Simulation summary

[PBE] cubic SrTiO3, +0.5% [001] uniaxial strain: density = 4.964 g/cm³, mean distance to the nearest neighbour = 2.134 Å, shortest distance from Sr to its first shell of neighbours = 2.784 Å, longest distance from Sr to its first shell of neighbours = 2.792 Å, mean transverse strain = -0.118 % [experiment: unstrained SrTiO3 (Pm-3m): density 5.13 g/cm³ (specific gravity)]
[PBE] Ga (Cmce), +1% biaxial strain in the (100) plane: mean Fermi velocity = 7.547 10⁵ m/s
[LAK] Cd2SSe, sheet: calculated band gap = 0.8 eV
[GFN1-xTB (tight binding)] monoclinic Pb7SeTe6 (#12), +0.8% (001) biaxial strain: energy relative to the unstrained cell = 1.343 meV/atom, mean in-plane stress, positive in tension = 0.905 GPa